## GeMoO4 (P2/c)
DFT (r2SCAN) results
E_f: -1.81 eV atom⁻¹

## FeAlCr2O6 (R3)
r2SCAN+U results
E_f: -2.44 eV atom⁻¹

## TiGaSn (P4/mmm)
DFT (r2SCAN) results
E_f: -0.30 eV atom⁻¹

## CuGaP (Amm2), no spin
r2SCAN+rVV10 results
E_f: -0.32 eV atom⁻¹

## NiPd6Hg5 (P4/nmm)
DFT (r2SCAN) results
E_f: -0.17 eV atom⁻¹

## Ba3Sb2P4 (P21)
DFT (r2SCAN) results
E_f: -0.92 eV atom⁻¹

## Fe2HfSe4 (P-1)
r2SCAN+rVV10 results
E_f: -0.86 eV atom⁻¹

## CuSi3 (P-3m1), no spin
DFT (r2SCAN) results
E_f: 0.01 eV atom⁻¹

## Bi3InTe6 (P21/m)
r2SCAN+rVV10 results
E_f: -0.30 eV atom⁻¹

## Sr2CdO3 (P-3m1)
r2SCAN+rVV10 results
E_f: -2.45 eV atom⁻¹

## MgRu5 (C2)
DFT (r2SCAN) results
E_f: 0.03 eV atom⁻¹

## SrLaCuN2 (Pnma)
DFT (r2SCAN) results
E_f: -0.85 eV atom⁻¹